compound, space group, case, method, lowest optical phonon at the zone centre (negative if imaginary) [cm⁻¹]
Mo2SSe3, -, "sheet, +4% uniaxial strain along a shortest lattice vector, other dimensions held", DFT (PBE), 110.5
Ga2ScAlO6, R-3, -, MACE-MPA-0 (machine-learned potential), 121.1
CuO2Zn, "R3m, No. 160", -, MACE-MPA-0 (machine-learned potential), 43.65
CuO, P42/mmc, +1.5% shear strain between [110] and [001], MACE-MPA-0 (machine-learned potential), 141.6